{"formula": "ordered AgNaCl1.5Br0.5", "sg": "Pmm2", "case": "neutral Cl on the Br site, under +2.4% of biaxial strain in the (001) plane (on the ordered crystal's own axes), 32-atom cell", "xc": "HSE06@PBE", "theoretical maximum bandgap in the neighbourhood of the Fermi energy [eV]": 3.618, "theoretical energy gap between occupied and unoccupied states [eV]": 3.618}
{"formula": "InGaAlP3", "sg": "C2", "case": "Si substituting for Ga (site 1 of 2), 1 in 6", "xc": "r2SCAN", "theoretical maximum bandgap in the neighbourhood of the Fermi energy [eV]": 1.755, "theoretical energy gap between occupied and unoccupied states [eV]": 0.000}
{"formula": "Hg2ZnTe3", "sg": "C2", "case": "Li replacing Hg, 1 in 8", "xc": "PBEsol", "theoretical maximum bandgap in the neighbourhood of the Fermi energy [eV]": 0.440, "theoretical energy gap between occupied and unoccupied states [eV]": 0.000}
{"formula": "ordered Cd0.5Mg0.5S0.5Se0.5", "sg": "P3m1", "case": "Ag replacing Cd, 1 in 9", "xc": "HSE06", "theoretical maximum bandgap in the neighbourhood of the Fermi energy [eV]": 2.087, "theoretical energy gap between occupied and unoccupied states [eV]": 0.312}